Sc2FeSi2(2 0 -1) slab (C2/m); r²SCAN; work function: 3.12 eV
Ti2Ni (I4/mmm), (110) surface, no spin; r²SCAN; work function: 3.95 eV
La2Au2Cd(2 1 1) slab (P4/mbm); r²SCAN; work function: 3.04 eV
TiMnFe4(01-12) slab (P-3m1); r²SCAN; work function: 4.51 eV